First-principles data

Q: What does PET-MAD-S 1.6 (machine-learned potential) give for trigonal ordered In0.5Al0.5As0.5Sb0.5 [P3m1]?
A: The volume is 28.9 Å³/atom.

Q: What does r2SCAN meta-GGA give for orthorhombic ordered Sn0.125Si0.375Ge0.5 [Amm2]?
A: The lattice constant a is 4.019 Å, the lattice constant b is 8.049 Å, the lattice constant c is 11.38 Å, the density is 4.452 g/cm³, the mean distance to the nearest neighbour is 2.426 Å and the shortest distance from Ge to its first shell of neighbours is 2.378 Å.